- SiC [F-43m, no. 216], shear displacement of 1/2[1-10] across the (111) slip plane, shuffle-set slip, ε<sub>zz</sub> = +3% (z along the slip-plane normal), with the work term for the corresponding constant stress: LDA on r2SCAN geometries (remark: not checked against measurements) unstable stacking fault energy γ<sub>usf</sub> with relaxation only normal to the slip plane 3664 mJ/m²